{"formula": "CaGaP", "sg": "Pnma", "xc": "HSE06 hybrid DFT", "net magnetic moment μ [μB/atom]": 0.0}
{"formula": "Pt2Zn3Sn2", "sg": "P63/mmc", "xc": "r2SCAN+rVV10", "net magnetic moment μ [μB/atom]": 0.0}
{"formula": "Na3Mg2SbS6", "sg": "C2/m", "xc": "r2SCAN meta-GGA", "net magnetic moment μ [μB/atom]": 0.0}
{"formula": "LuWN2", "sg": "Pnma", "xc": "r2SCAN+rVV10", "net magnetic moment μ [μB/atom]": 0.0}
{"formula": "C15 ZrCo2", "sg": "Fd-3m", "xc": "r2SCAN meta-GGA", "net magnetic moment μ [μB/atom]": 0.7}
{"formula": "TlGaSe2", "sg": "I4/mcm", "xc": "r2SCAN meta-GGA", "net magnetic moment μ [μB/atom]": 0.0}
{"formula": "GaAl2N3", "sg": "Cmc21", "xc": "HSE06 hybrid DFT", "net magnetic moment μ [μB/atom]": 0.0}
{"formula": "MgIr2Be2", "sg": "P4/mbm", "xc": "r2SCAN meta-GGA", "net magnetic moment μ [μB/atom]": 0.0}
{"formula": "ZnTi4N3", "sg": "Cmcm", "xc": "r2SCAN meta-GGA", "net magnetic moment μ [μB/atom]": 0.0}
{"formula": "KZrVF7", "sg": "Pnna", "xc": "r2SCAN+U", "remark": "the magnetic order is undecided", "net magnetic moment μ [μB/atom]": 0.3}
{"formula": "příbramite (CuSbSe2)", "sg": "Pnma", "xc": "r2SCAN+rVV10", "net magnetic moment μ [μB/atom]": 0.0}
{"formula": "ferroelectric LiTaO3", "xc": "PBE0", "net magnetic moment μ [μB/atom]": 0.0}